Calculated properties

| formula | space group | system | method | lowest zone-centre optic mode frequency (negative when imaginary) [cm⁻¹] |
|---|---|---|---|---|
| Rh2S3 | R-3c | at 1.5 GPa | DFT (PBE) | 159.3 |
| SiGe | P-3m1 | - | GFN1-xTB (tight binding) | 67.12 |
| Mg2PbSi | P63/mmc | - | MACE-MPA-0 (machine-learned potential) | -94.37 |
| Ti₄C₃N | Pm-3m | +1.5% strain applied along the [001] axis | DFT (PBEsol) | 281.3 |